First-principles data

| Formula | Space group | Case | Method | Remark | Result |
|---|---|---|---|---|---|
| Ti-Ru-Rh compound Ti5Ru4Rh | P4/mmm | - | r²SCAN | - | density of states within about 0.2 eV of the Fermi level 0.394 states/eV per atom |
| YScPd2Ga2 | P-3m1 | (11-20) surface, 4.4 Å film | PBEsol | - | density of states within about 0.2 eV of the Fermi level 0.753 states/eV per atom |
| NiCu8Ga6 | R-3 | (10-11) surface, 11.0 Å film | r²SCAN | - | density of states within about 0.2 eV of the Fermi level 0.335 states/eV per atom |
| CuNb2Se6 | C2/m | sheet, 1 layer | vdW-DF-cx | - | density of states within about 0.2 eV of the Fermi level 0.372 states/eV per atom |
| SrAuBi2 | - | (100) film, about 7 Å thick (on the ordered crystal's own axes) | SCAN+rVV10 | doubtful | density of states within about 0.2 eV of the Fermi level 0.605 states/eV per atom |
| Ru5Ni3 | P-6m2 | (11-20) surface, 4.0 Å film | r²SCAN | - | density of states within about 0.2 eV of the Fermi level 1.669 states/eV per atom |
| Ba3Au | - | (11-20) film, about 14 Å thick, with Ag for the outermost Au | BEEF-vdW | - | density of states within about 0.2 eV of the Fermi level 1.300 states/eV per atom |
| hafnium tantalum silicide (Hf2TaSi2) | P4/mbm | (100) facet, 13.6 Å thick film | r²SCAN | - | density of states within about 0.2 eV of the Fermi level 0.629 states/eV per atom |
| Sn5BiSe6 | C2/m | (010) surface, 18.6 Å film | vdW-DF-C09 | - | density of states within about 0.2 eV of the Fermi level 0.280 states/eV per atom |
| barium platinum arsenide (Ba6PtAs2) | C2/m | (010) facet, 6.9 Å thick film | rMS-RPBEl | - | density of states within about 0.2 eV of the Fermi level 0.784 states/eV per atom |
| V-Ir compound V8Ir | I4/mmm | (100) facet, 17.8 Å thick film | PBEsol | - | density of states within about 0.2 eV of the Fermi level 1.129 states/eV per atom |
| Mg-Rh-Pt-In compound Mg3RhPt2In3 | P-62m | (10-10) facet, 20.0 Å thick film | r²SCAN | - | density of states within about 0.2 eV of the Fermi level 0.435 states/eV per atom |
| YbIn3 | - | (111) film, about 8 Å thick, with Ga for the outermost In | MS-B86bl | doubtful | density of states within about 0.2 eV of the Fermi level 0.569 states/eV per atom |
| Nb2W2Mo | Fmm2 | (010) surface, 6.8 Å film | r²SCAN | - | density of states within about 0.2 eV of the Fermi level 0.957 states/eV per atom |
| gold tin arsenide (AuSnAs) | P3m1 | (11-20) facet, 5.9 Å thick film | PBEsol | - | density of states within about 0.2 eV of the Fermi level 0.292 states/eV per atom |
| Au-Al compound AuAl | P4/nmm | (110) facet, 10.0 Å thick film | LDA | - | density of states within about 0.2 eV of the Fermi level 0.246 states/eV per atom |
| strontium iridium copper oxide (Sr2IrCuO6) | I4/m | (100) facet, 5.3 Å thick film | LDA | not the ground state | density of states within about 0.2 eV of the Fermi level 0.506 states/eV per atom; largest spin moment on one atom 0.000 μB |
| Ta-Nb compound Ta2Nb | I4/mmm | - | HISS+SOC | - | density of states within about 0.2 eV of the Fermi level 1.092 states/eV per atom; mean Fermi velocity 5.599 10⁵ m/s |
| W-Ir-Co compound WIr3Co2 | C2/m | (110) facet, 10.1 Å thick film | PBEsol | - | density of states within about 0.2 eV of the Fermi level 1.290 states/eV per atom; spin polarisation near the Fermi level -27.73 %; largest spin moment on one atom 1.756 μB |
| Sc3Ru2Co | P4/mmm | (101) surface, 11.9 Å film | r2SCAN+rVV10 | - | density of states within about 0.2 eV of the Fermi level 0.853 states/eV per atom |
| yttrium nickel telluride (Y2Ni2Te) | P-6m2 | (11-20) facet, 6.0 Å thick film | r²SCAN | - | density of states within about 0.2 eV of the Fermi level 0.601 states/eV per atom |
| Sc4RhCu2Ga | R-3m | (10-10) surface, 5.3 Å film | r2SCAN+D3(BJ) | - | density of states within about 0.2 eV of the Fermi level 0.725 states/eV per atom |
| Hf-Pd-Cu-In compound HfPdCuIn | F-43m | - | PBEsol | - | density of states within about 0.2 eV of the Fermi level 0.384 states/eV per atom; mean Fermi velocity 5.168 10⁵ m/s; shear modulus (Hill average) 42.76 GPa; Young's modulus (Hill average) 117.2 GPa; elastic constant C11 173.0 GPa; elastic constant C12 140.1 GPa |
| TaNi2Ga | Fm-3m | (110) surface, 4.2 Å film | r2SCAN+rVV10 | - | density of states within about 0.2 eV of the Fermi level 0.521 states/eV per atom |